transition-state theory on HSE06-D3(BJ)//r2SCAN+rVV10 run on Si(110), with one H on each top Si atom, etch step (*Si)(*SiH)SiF2 + H2O(g) → (*SiH)SiF2(OH) + *SiH (H2O breaking the Si-Si back bond; once the site has reacted with 1 HF), 1.25 nm² cell (remark: r2SCAN+rVV10 missed its lab check on barriers; a higher saddle may lie on the way) finished: common logarithm of the rate in s⁻¹ per empty site for crossing the barrier from the gas at 1 Torr and 25 °C = -9.7, common logarithm of the rate in s⁻¹ per empty site for crossing the barrier from the gas at 1 Torr and 250 °C = -4.7, common logarithm of the rate in s⁻¹ per empty site for crossing the barrier from the gas at 1 Torr and 600 °C = -1.9, log10 k (k in s⁻¹, reaction from the adsorbed state, 25 °C) = -3.4, log10 k (k in s⁻¹, reaction from the adsorbed state, 250 °C) = 2.6
transition-state theory on rev-vdW-DF2//r2SCAN+rVV10 run on amorphous SiO2 (4.1 OH/nm²), etch step (*O)2SiF2 + HF(g) → (*O)SiF3 + *OH (HF breaking the Si-O back bond), four-coordinate silicon site, initial bond distances 1.58 and 1.58 Å to fluorine, 1.59 and 1.61 Å to oxygen, 1.45 nm² cell (remark: r2SCAN+rVV10 missed its lab check on barriers; one patch of a glass that a learned potential made; one site of one small amorphous model; the surface is metastable, as it has a lower form) finished: log10 of the pseudo-first-order rate constant in s⁻¹ per free site, from the gas at 1 Torr and 25 °C = -5.0, log10 of the pseudo-first-order rate constant in s⁻¹ per free site, from the gas at 1 Torr and 250 °C = -1.8, log10 of the pseudo-first-order rate constant in s⁻¹ per free site, from the gas at 1 Torr and 600 °C = -0.1, log10 of the surface reaction rate constant in s⁻¹ at 25 °C, from the adsorbed state = 1.5, log10 of the surface reaction rate constant in s⁻¹ at 250 °C, from the adsorbed state = 6.2